Simulation summary

Task: estimate the PBE result for the Te_P defect in tetragonal Al2AsP in P-4m2 (substitution level 1/8) (remark: doubtful).
Answer: substitution energy 1.48 eV

Task: estimate the PW91 result for a (0001)-oriented trigonal IrRu2 surface in P-3m1 (film thickness 13.2 Å).
Answer: calculated band gap 0.00 eV

Q: What does EAM (force field) give for monoclinic AuPt3 in C2/c?
A: The volume is 16.2 Å³ per atom.

Task: estimate the PBE result for a (1 1 0)-oriented tetragonal HfO4Zr surface in I41/a (film thickness 5.4 Å).
Answer: ionization energy 5.11 eV

Q: What does PBEsol give for a (1 0 0)-oriented monoclinic GePt4Si surface in C2/m (film thickness 13.3 Å)?
A: The mean distance to the nearest neighbour is 2.426 Å, the distance between the film's outermost nuclei is 11.06 Å and the shortest distance between two atoms is 2.343 Å.

Task: estimate the r2SCAN+D3(BJ)-ATM result for a (0 0 1)-oriented cubic GaMo4S8 surface (film thickness 4.8 Å) (remark: doubtful).
Answer: electron affinity 4.77 eV

Task: estimate the PBEsol result for tetragonal BaO4Te in I41/a (remark: doubtful: it includes the strain energy of another functional's geometry).
Answer: formation energy -1.79 eV per atom

Q: What does SevenNet-0 (machine-learned potential) give for the V_Cl^0 defect in hexagonal ClHPb in P63/mmc (24-atom host supercell, chemical potentials taken from the elemental phases)?
A: The formation energy is 2.45 eV.